Calculated properties

In experiments on unstrained Ga2Te3 (α, cubic, F-43m), the electron mass is 0.39 m_e. According to DFT-LDA, gallium(III) telluride (space group I4_1md) (using the Al2Te3 cell parameters) has an effective mass of electrons of 0.33 m_e.